Crystal & Symmetry & System & Theory & E$_{form}$ (E$_{F}$ at midgap) [eV] \\
\hline
Mg3ZnO4 & Cm & Al on Zn's site, in the growth that favours it most & r2SCAN with HSE06 band edges & -0.72 \\
Ca$_{2}$HfZrO$_{6}$ & P2$_{1}$/c & Ca vacancy (V$_\text{Ca}$), in the growth environment that most promotes this defect & r2SCAN with HSE06 band edges & 0.44 \\
AgCuCdSnSe4 & I-4 & Sr on Ag's site, in the growth that favours it most & r2SCAN+rVV10 with HSE06 band edges & 1.45 \\
SbSe$_{2}$ & C2/m & F incorporated on the Se sublattice (F$_\text{Se}$), Wyckoff position 4i (0.35, 0, 0.4), at the chemical potential limit that most favours the defect & r2SCAN+rVV10 with HSE06 band edges & 0.67 \\